Calculated properties

Within PET-MAD-S 1.6 (machine-learned potential), InGaSb2 [Cm] is found to have a lowest zone-center optical phonon frequency (negative if imaginary) of 38.85 cm⁻¹.